Computed values

## Sr2ZnPBi in P21/m, (010) surface, 8.9 Å film
SevenNet-0+D3(BJ) (machine-learned potential) results
surface energy: 0.82 J/m²

## CoPd2(001) slab in I4/mmm, 11.1 Å thick
HSE results
remark: doubtful: it includes the strain energy of another functional's geometry
surface energy: 1.15 J/m²

## BaAlSiF(100) slab in P4/nmm, 12.6 Å thick
r²SCAN results
surface energy: 0.74 J/m²

## ZnVO3 in Pnma, (001) surface, 7.5 Å film
SevenNet-0 (machine-learned potential) results
surface energy: 0.81 J/m²

## CuGa2AsSe2 in Cmc21, (010) surface, 10.3 Å film
r²SCAN+SOC results
remark: doubtful: it includes the strain energy of another functional's geometry
surface energy: 0.34 J/m²

## BaSrCuGe in R3m, (11-20) surface, 6.5 Å film
DFT-LDA results
remark: doubtful: it includes the strain energy of another functional's geometry
surface energy: 0.65 J/m²

## Nb2IrCo3(10-10) slab in P6_3/mmc, 4.1 Å thick
HSE results
remark: doubtful: it includes the strain energy of another functional's geometry
surface energy: 2.71 J/m²

## TaW3Mo8(001) slab in Immm, 4.7 Å thick
GGA-PBEsol results
surface energy: 3.84 J/m²

## TaNiP in Pnma, (100) surface, 12.1 Å film
r²SCAN+rVV10 results
surface energy: 2.91 J/m²

## Ba2Pt2Al(10-10) slab in R-3m, 7.5 Å thick
DFT-LDA results
remark: doubtful: it includes the strain energy of another functional's geometry
surface energy: 0.83 J/m²

## ScPtSn(10-10) slab in P6_3mc, 7.8 Å thick
HSE results
remark: doubtful: it includes the strain energy of another functional's geometry
surface energy: 1.69 J/m²

## TiAuAl(11-20) slab in P-6m2, 10.9 Å thick
r²SCAN+SOC results
remark: doubtful: it includes the strain energy of another functional's geometry
surface energy: 1.82 J/m²

## Cs2AuCdO in P21/m, (010) surface, 7.3 Å film
HSE results
remark: doubtful: it includes the strain energy of another functional's geometry
surface energy: 0.22 J/m²

## LaGa2Ge2(11-20) slab in P-3m1, 8.8 Å thick
BEEF-vdW results
remark: doubtful: it includes the strain energy of another functional's geometry
surface energy: 0.73 J/m²

## SrMg2O3(010) slab in Immm, 6.2 Å thick
rigid-ion Morse (force field) results
surface energy: 0.92 J/m²

## Ga3AlBAs5(100) slab in Imm2, 3.8 Å thick
r²SCAN results
surface energy: 0.58 J/m²

## Pt4PdAu(110) slab in P4/mmm, 7.9 Å thick
vdW-DF2 results
remark: doubtful: it includes the strain energy of another functional's geometry
surface energy: 1.07 J/m²

## TaNbN in P21/m, (010) surface, 6.2 Å film
r²SCAN results
surface energy: 2.82 J/m²

## Rb2Pd3S4(010) slab in Fddd, 5.4 Å thick
r²SCAN results
surface energy: 0.79 J/m²

## BeCd3Te4(100) slab in I-42m, 6.3 Å thick
WC results
remark: doubtful: it includes the strain energy of another functional's geometry
surface energy: 0.81 J/m²

## TiMnRh2(110) slab in P4/mmm, 8.7 Å thick
r²SCAN results
remark: doubtful: it includes the strain energy of another functional's geometry
surface energy: 2.09 J/m²

## NbNiB2(001) slab in Pnma, 8.1 Å thick
r²SCAN+rVV10 results
surface energy: 3.42 J/m²

## MoRu4Co(11-20) slab in P-6m2, 4.0 Å thick
r²SCAN+rVV10 results
remark: doubtful: it includes the strain energy of another functional's geometry
surface energy: 3.25 J/m²

## Cu2Ni3Ge2 in R-3m, (0001) surface, 12.3 Å film
HSE results
remark: doubtful: it includes the strain energy of another functional's geometry
surface energy: 1.06 J/m²